CH3CH(CH3)OH adsorbed on Si-terminated C54-TiSi2(111) was studied in rev-vdW-DF2 (remark: this method missed its lab check), where its adsorption energy (negative if bound) equals -0.57 eV and its formation energy (against CH4(g), H2O(g) and H2(g)) equals 1.56 eV.